Computed values

| Compound | Space group | Case | Theory | Remark | Workfunction [eV] |
|---|---|---|---|---|---|
| SrRhBi(010) | P2₁/m | thickness t = 9.0 Å | r²SCAN+SOC | - | 3.84 |
| NaNpCO5 | Pmn21 | (100) surface, 7.3 Å film | DFT (PBEsol) | doubtful | 2.88 |